First-principles data

Within HISS, Mn₆Te₅S (R3, No. 146) (uniaxially strained by +1.6% along [11-20]) is found to have a calculated smallest direct gap of 2.024 eV and a largest spin moment on one atom of 4.632 μB.
Within r2SCAN+rVV10, TlBiS (C2/m) (remark: doubtful: it includes the strain energy of another functional's geometry) is found to have an energy of formation of -0.19 eV per atom.